Simulation summary

At the r2SCAN+rVV10 level, Zn2InPN4 (I-4) shows an electron effective mass of 0.26 m_e.

At the r2SCAN+D4+SOC level, Br₆CsFr₂K₃ (#12) (remark: doubtful: it includes the strain energy of another functional's geometry) shows an E_form of -2.10 eV atom⁻¹.